First-principles data

According to MS2, V4SnO2Se in P-6m2 has a calculated bandgap energy of 0.00 eV.
According to DFT-PBEsol, WMoHfC2 in R3m (lattice parameters set to HfTiWC2 values) has a ρ × λ parallel to the c axis of 7.723 10⁻¹⁶ Ω m².